Calculated properties

According to PBEsol, NbZr2C2N in #164 has an energy of formation of -1.21 eV/atom.
At the LDA level, MgAuSb in F-43m (remark: doubtful) shows a density of states within about 0.4 eV of the Fermi level of 0.167 states/eV per atom.
At the PBEsol level, Sr2SiO4 in #11 shows a mean electronic relative permittivity of 3.168 and a long-wavelength refractive index (mean over directions) of 1.780. In experiments on Sr2SiO4 (phase not stated), the refractive index is 1.732 (at 589 nm, middle principal value).
At the PBEsol level, Zn3Pt2Sr in #191 shows a density of states within about 0.2 eV of the Fermi level of 0.345 states/eV per atom, a shear modulus (Hill average) of 46.10 GPa, a Young's modulus (Hill average) of 121.0 GPa, an elastic constant C11 of 148.3 GPa, an elastic constant C12 of 61.01 GPa and an elastic constant C13 of 90.95 GPa.
At the GFN1-xTB (tight binding) level, InGa2AlP4 in Cm shows a volume of 22.9 Å³/atom.
According to PBEsol, Rb2PdH6 in Fm-3m (at 3 GPa) (remark: without LO-TO splitting) has a top optical phonon of 1975 cm-1.
At the rVV10 level, Mg2Al2S2Se3 in P-3m1 (-4.5% uniaxial strain along [1-100]) shows an energy relative to the unstrained cell of 12.49 meV/atom and a uniaxial stress, positive in tension of -3.847 GPa.
According to HSE06, B3AlP3Sb in #8 has a theoretical smallest direct gap of 1.011 eV.
According to PBEsol+SOC, Sc2CF2 in #164 has a mean electron mass of 0.59 m_e.
According to r2SCAN, Nb6CN5 in #187 has a resistivity from phonons at 300 K (in the basal plane) of 18.95 μΩ cm, a resistivity from phonons at 300 K (along c) of 65.81 μΩ cm, an electron-phonon coupling constant λ of 0.205 and an electrons' mean free path at 300 K of 11.10 nm.
At the HSE06 level, Ti4CuAg in Cmmm shows an energy of formation of -0.06 eV/atom.
According to r2SCAN, Fe5Hf in #216 (uniaxial [110] strain of +2.4%) has a density of states within about 0.2 eV of the Fermi level of 0.367 states/eV per atom, a spin polarisation near the Fermi level of -23.89 %, a largest spin moment on one atom of 3.062 μB, an energy relative to the unstrained cell of 5.609 meV/atom and a uniaxial stress, positive in tension of 5.507 GPa.